Simulation summary

According to GGA-PBEsol, BaPt2Li4 [I4/mmm, tetragonal] has an electronic density of states near the Fermi level (within about 0.2 eV) of 0.512 states/eV per atom.

At the WC level, ScPtAgIn [F-43m, cubic] shows an electronic density of states near the Fermi level (within about 0.2 eV) of 0.516 states/eV per atom and an avg. Fermi velocity vF of 5.717 10⁵ m/s.

According to vdW-DF-C09, TaRh2 [Cmcm] (on the lattice of TaPt2) has an electronic density of states near the Fermi level (within about 0.2 eV) of 0.982 states/eV per atom.

At the r²SCAN+SOC level, BaPt2Zn2 [I4/mmm] (at 3 GPa) shows an electronic density of states near the Fermi level (within about 0.2 eV) of 0.366 states/eV per atom.

At the GGA-PBEsol level, NiAs-type PtSn [P63/mmc, hexagonal] shows an electronic density of states near the Fermi level (within about 0.2 eV) of 0.366 states/eV per atom and an avg. Fermi velocity vF of 9.685 10⁵ m/s.

According to LDA, Sc2TiAlN [P4/mmm] has an electronic density of states near the Fermi level (within about 0.2 eV) of 0.618 states/eV per atom.

At the LDA level, ZrNiSi [P4/nmm, tetragonal] shows an electronic density of states near the Fermi level (within about 0.2 eV) of 0.586 states/eV per atom.

According to SCAN, PtAg3 [Pm-3m, cubic] (at 8 GPa) has an electronic density of states near the Fermi level (within about 0.2 eV) of 0.267 states/eV per atom and an avg. Fermi velocity vF of 9.127 10⁵ m/s.

At the r²SCAN+SOC level, YPb2 [Cmcm, orthorhombic] shows an electronic density of states near the Fermi level (within about 0.2 eV) of 0.519 states/eV per atom.

At the rSCAN level, La2YO3 [P-3m1, trigonal] shows an electronic density of states near the Fermi level (within about 0.2 eV) of 0.461 states/eV per atom.

According to r²SCAN, LaPd2In [R-3m, rhombohedral] has an electronic density of states near the Fermi level (within about 0.2 eV) of 0.513 states/eV per atom and an avg. Fermi velocity vF of 5.888 10⁵ m/s.

At the HISS level, TaZr3Mo3Al [R3, rhombohedral] shows an electronic density of states near the Fermi level (within about 0.2 eV) of 0.693 states/eV per atom.

At the r²SCAN level, Ta5Sn [Cmmm, orthorhombic] shows an electronic density of states near the Fermi level (within about 0.2 eV) of 0.621 states/eV per atom, a direction-averaged Drude plasma frequency of 3.435 eV and an orientation-averaged ρλ product of 18.44 10⁻¹⁶ Ω m².

At the HSE06 level, L21 Co2MnGa shows an electronic density of states near the Fermi level (within about 0.2 eV) of 0.269 states/eV per atom, a spin polarization ratio near the Fermi energy of -6.88 % and a highest spin magnetic moment among all atomic sites of 4.015 μB. As measured, Co2MnGa (Fm-3m) has an ordered moment of 3 μB (L21, for Mn).

According to r²SCAN+D3(BJ)-ATM, BaRu2BP [I4mm] has an electronic density of states near the Fermi level (within about 0.2 eV) of 0.220 states/eV per atom.

At the r²SCAN level, VFe [Pm-3m, cubic] (remark: doubtful) shows an electronic density of states near the Fermi level (within about 0.2 eV) of 0.904 states/eV per atom, an avg. Fermi velocity vF of 3.670 10⁵ m/s, a spin polarization ratio near the Fermi energy of 21.85 % and a highest spin magnetic moment among all atomic sites of 2.417 μB. In experiments on it, the ordered moment is 0.9 μB (for Fe, ordered alloy, sublattice average, slight atomic disorder, neutron diffraction).

At the r²SCAN+rVV10 level, Y2ScInO [P4/mmm, tetragonal] shows an electronic density of states near the Fermi level (within about 0.2 eV) of 0.680 states/eV per atom.

At the r²SCAN level, YNi2Al [P63/mmc] (on the lattice of ScNi2Al) shows an electronic density of states near the Fermi level (within about 0.2 eV) of 0.540 states/eV per atom.

At the r²SCAN level, Sc4PdNi2Cu [R-3m] (+1% biaxial strain in the (10-10) plane) shows an electronic density of states near the Fermi level (within about 0.2 eV) of 0.625 states/eV per atom, a strain-induced change in total energy of 1.890 meV per atom and a mean in-plane stress (negative in compression) of 1.756 GPa.

According to optB86b-vdW, Y3LiNiCuAl3 [P-6, hexagonal] has an electronic density of states near the Fermi level (within about 0.2 eV) of 0.877 states/eV per atom.

At the r²SCAN+SOC level, Mn2Al2Ge [P-3m1] shows an electronic density of states near the Fermi level (within about 0.2 eV) of 0.559 states/eV per atom, a highest spin magnetic moment among all atomic sites of 2.763 μB and a maximum absolute site-resolved orbital moment m_orb of 0.026 μB.

According to MS0, Pb2Fe2OS2F2 [I4/mmm, tetragonal] (at 6 GPa) has an electronic density of states near the Fermi level (within about 0.2 eV) of 0.241 states/eV per atom, a spin polarization ratio near the Fermi energy of 57.06 % and a highest spin magnetic moment among all atomic sites of 3.426 μB.

According to LDA, SrMgTiPt2 [I-4m2, tetragonal] has an electronic density of states near the Fermi level (within about 0.2 eV) of 0.927 states/eV per atom.

According to GGA-PBEsol, SnGe [I212121, orthorhombic] has an electronic density of states near the Fermi level (within about 0.2 eV) of 0.073 states/eV per atom.